Computed values

Within LDA, indium chromium aluminum oxide (In2CrAlO6) (space group R3) is found to have a net magnetic moment μ of 0.30 μ_B/atom.
WV2MoSe8 (space group Cm) was studied in LDA, where its near-Fermi-level density of states (DOS, window half-width ≈ 0.4 eV) equals 0.446 states/eV per atom.
Within LDA, the (1 0 0) surface plane of Cu1 Sb1 Te1 (space group Pnma) (12.8-Å-thick slab) is found to have an IP of 4.32 eV.
Within r2SCAN, the V_Pd× defect (14-fold site) in Ca-Pd-Ga-Al compound CaPd4Ga2Al (space group R-3m) (32-atom host supercell) is found to have a near-Fermi-level density of states (DOS, window half-width ≈ 0.4 eV) of 0.347 states/eV per atom.